{"formula": "clean Co(0001)", "case": "reaction W(CO)5* → W(CO)4* + CO* (further dissociation; following W(CO)6 → W(CO)5* + CO*; the grafted W is bonded to three Co of the surface), surface supercell of 0.84 nm²", "xc": "r2SCAN+rVV10", "remark": "the initial surface has a lower form", "zero-point energy correction to the reaction energy [eV]": -0.03}
{"formula": "alpha-AlF₃ (01-12) slab with one surplus AlF₃ formula unit on the surface", "case": "reaction Al(OH)* + F* + H2O(g) → Al(OH)2* + HF(g) at the added Al atom (originally bonded to 5 F), cell area 1.92 nm²", "xc": "HSE06-D3(BJ)//r2SCAN+rVV10", "remark": "not checked against measurements", "energy of reaction for ligand uptake [eV]": 0.07}
{"formula": "amorphous phase of GeS₂", "case": "reaction Ge-S + HCl → Ge-Cl + H-S of one molecule with one Ge-S bond, for cleavage of one 2.15 Å bond selected for a low transition-state energy, where the attacked Ge has 3 S neighbors and the departing S has 2 Ge neighbors, with an Ge–S–Ge angle of 105°", "xc": "PBE0-D3(BJ) on r2SCAN+rVV10 geometries", "remark": "the same calculation in r2SCAN+rVV10 missed its lab check on reaction energies; a learned potential made the glass; other bonds change too; the molecule splits at another bond first; includes a settling of the glass itself", "reaction energy ΔE referenced to the isolated molecule and the bare glass, negative if favorable [eV]": -1.35}
{"formula": "gas-phase ligand exchange via proton transfer InCl₃ + CH₃C(O)OH → In(CH₃C(O)O)Cl₂ + HCl", "xc": "ωB97M-V//ωB97X-D3(BJ)", "remark": "this method missed its lab check on activation energies; the saddle lies below the separated products", "ΔH‡ (298 K, singlet path, vs. separated reactants) [kJ mol⁻¹]": -12.3}
{"formula": "amorphous In-Ga-Zn oxide (In:Ga:Zn = 1:3:6)", "case": "Zn atom (neighbours O at 1.86 and 1.86 Å; H at 1.58 Å; nearest metal Zn at 2.99 Å; 1.58 Å from the defect) at an O vacancy holding one H (charge +1; as H on metal; the missing O was bonded to 1 Ga and 3 Zn; nearest metals Zn at 1.7 Å, Zn at 2.1 Å, Ga at 2.7 Å, Zn at 2.7 Å and Ga at 3.5 Å)", "xc": "LAK on r2SCAN geometries", "remark": "such values missed their lab check; a learned potential made the glass", "zinc-67 quadrupolar coupling C_Q [MHz]": 58.9, "ηQ": 0.13}
{"formula": "clean InSb (110)", "case": "reaction AsH2C(CH3)3(g) → AsHC(CH3)3* + H* (dissociative adsorption; AsHC(CH3)3 goes to the In atom and H to the Sb atom) at two bonded surface atoms (bare In and bare Sb), surface supercell of 1.80 nm²", "xc": "r2SCAN+rVV10", "d_As-In (new bond, final state) [angstrom]": 2.64, "d_H-Sb (new bond, final state) [angstrom]": 1.71}
{"formula": "Si₂H₆* → SiH₃SiH₂* + H* reaction on PF₃-precovered (3.1 PF₃/nm²) RuSi(110) of CsCl type with Ru/Si termination", "case": "A = 0.97 nm²", "xc": "harmonic transition-state theory on rev-vdW-DF2", "remark": "this method missed its lab check on clean surfaces' barriers", "log10 of the reactive sticking coefficient at 300 °C, neglecting site blocking by the layer": 0.0}
{"formula": "amorphous phase of InGaZnO₄", "case": "reaction Ga-O + HBr → Ga-Br + H-O of one molecule with one Ga-O bond, at one 2 Å bond chosen for a low-energy saddle point, where the Ga under attack has 5 O neighbours and the leaving O has 2 Ga and 2 In, its other bonds lying at 93°, 100° and 121° to this one", "xc": "PBE0-D3(BJ) on r2SCAN+rVV10 geometries", "remark": "a learned potential made the glass", "calculated E_LUMO − E_HOMO at Γ for the starting cell without the molecule [eV]": 3.34}
{"formula": "indium gallium oxide (amorphous, 1 In per 1 Ga)", "case": "O atom (bonded to 3 Ga at 1.88 to 1.94 Å), defect-free quenched configuration #5", "xc": "r2SCAN", "remark": "such values missed their lab check; a learned potential made the glass", "¹⁷O QCC (C_Q) [MHz]": 4.64, "ηQ": 0.30}
{"formula": "gas-phase ligand exchange MnCp2 + Al(CH3)3 → Mn(CH3)Cp + Al(CH3)2Cp", "xc": "PW6B95-D3(BJ)//ωB97X-D3(BJ)", "remark": "not checked against measurements; a ground state's spin is unsure", "ΔrH(298 K) [kJ mol⁻¹]": 52.6}
{"formula": "the reaction chd* → cyclo[CH2CHCHCHCHCH]* + H* on Ru(0001) precovered with 3.1 Me-amd per nm²", "case": "1.59 nm² cell, Me-amd: N,N'-dimethylacetamidinate, chd: 1,3-cyclohexadiene", "xc": "harmonic transition-state theory on RPBE//rev-vdW-DF2", "remark": "may be too fast, as any rise to the separated fragments isn't counted; the reactant is unbound in this method, so this means little", "log10(k1/s⁻¹), forward step, T = 200 °C": -23.9, "log10(k1/s⁻¹), forward step, T = 300 °C": -18.0, "log10(k1/s⁻¹), forward step, T = 400 °C": -13.9}
{"formula": "one scandium atom on an unsupported 1T-phase TiS₂ monolayer with one sulfur vacancy on the upper side", "xc": "r2SCAN+rVV10", "remark": "this method missed its lab check; a lower state that displaces an atom of the sheet isn't counted", "E_bind at the most favourable binding site, free-atom reference, positive when bound [eV]": 5.77, "energy at the most stable site relative to bulk Sc [eV]": -1.58, "most favorable site energy, adatom on the perfect sheet as reference [eV]": 0.40}
{"formula": "clean Cu(111)", "case": "C atom (bonded to 3 H and C; one of 3 alike) of intact adsorbed tBuNH2, coverage = 1.14/nm2", "xc": "r2SCAN ΔSCF on r2SCAN+rVV10 geometries", "remark": "not checked against measurements", "initial-state part of the C 1s shift (relative to C bonded to 3 H and C in gaseous tBuNH2, after adding the adsorbate-free surface's work function) [eV]": 1.45}
{"formula": "bare Ta(110)", "case": "ordered monolayer of the amine C12H27N (R-NH2 → RNH2*, R = dodecyl), 5.21 molecules per nm², 2 per cell", "xc": "r2SCAN+rVV10 on rev-vdW-DF2 geometries", "remark": "this kind of calculation missed its lab check; such changes were mostly too negative", "work function change upon coating [eV]": -3.25}
{"formula": "amorphous Ga-Zn oxide (Ga:Zn = 1:2)", "case": "O atom (bonded to 2 Ga and 1 Zn; 3.79 Å from the defect) at interstitial H (charge -1; as a hydroxyl; nearest metals Zn at 2.3 Å, Zn at 2.4 Å, Zn at 2.4 Å, Zn at 2.7 Å and Ga at 2.9 Å)", "xc": "HSE06 on r2SCAN geometries", "remark": "such values missed their lab check; a learned potential made the glass; it may ionize in a larger cell; metals trap two of the electrons, and in HSE06 such forms are almost never as stable as charge +1; includes a lasting rearrangement of the glass", "¹⁷O QCC (C_Q) [MHz]": 4.24}
{"formula": "homogeneous gas reaction in which IrH(PF₃)₃ oxidatively adds NH₃ to afford IrH₂(NH₂)(PF₃)₃", "xc": "transition-state theory with Eckart tunneling on ωB97M-V//ωB97X-D3(BJ)", "remark": "this method missed its lab check on rates; in ωB97M-V at 300 °C it's limited by the product's own Gibbs energy, so only an upper bound; a species has a lower, rearranged form; needs a change of spin, so may be far slower; may be far slower at low pressure; strong spin-orbit coupling is left out; the path may end in a higher isomer of the product; a species is a high-lying triplet, not what would really form", "common logarithm of the limiting high-pressure reaction probability per collision via the singlet route at 100 °C": -37.7, "common logarithm of the limiting high-pressure reaction probability per collision via the singlet route at 200 °C": -30.5, "common logarithm of the limiting high-pressure reaction probability per collision via the singlet route at 300 °C": -25.8, "common logarithm of the limiting high-pressure reaction probability per collision via the singlet route at 400 °C": -22.4}